formula	space group	theory	Θ_D (elastic) [K]
LaO2	C2/m	r2SCAN	397.6